Calculated properties

PBEsol+D3 predicts that BaSrAl₃GaO₈ (P3) (remark: doubtful: it includes the strain energy of another functional's geometry) has an energy relative to the composition-weighted average of BaSrAl₄O₈ and BaSrGa₄O₈ in their P3̄1m forms of 1.179 meV/atom. PBEsol+D3 gives BaSrAlGa₃O₈ (P3) (remark: doubtful: it includes the strain energy of another functional's geometry) an energy relative to the composition-weighted average of BaSrAl₄O₈ and BaSrGa₄O₈ in their P3̄1m forms of 1.236 meV/atom.